Computed values

We ran PBEsol on rescaled r2SCAN geometries on a freestanding 0.67-nm-thick (101)-oriented thin film of Os2Al3 intermetallic [I4/mmm] (11 atomic layers, both faces Al-terminated and cut 0.59 Å above the next Al layer, 300 K, current along [010]) (remark: not checked against measurements) and found that its ballistic conductance per width is 5.27 G₀/nm, its ballistic conductance per cross-sectional area is 0.612 ×10¹⁵ S/m², its ratio to the bulk's ballistic conductance per area is 1.10 and its ratio to the bulk's conductivity (at the same constant relaxation time) is 0.589.
We ran PBEsol + non-self-consistent spin-orbit coupling on rescaled r2SCAN geometries on a freestanding 1.83-nm-thick (112)-oriented thin film of diplatinum silicide [I4/mmm] (9 atomic layers, 300 K, current along [11-1]) (remark: not checked against measurements) and found that its ballistic conductance per width (Fermi level shifted by -0.2 eV) is 10.5 G₀/nm, its ballistic conductance per width (Fermi level shifted by -0.1 eV) is 11.4 G₀/nm, its ballistic conductance per width (Fermi level shifted by +0.1 eV) is 11.9 G₀/nm and its ballistic conductance per width (Fermi level shifted by +0.2 eV) is 11.6 G₀/nm.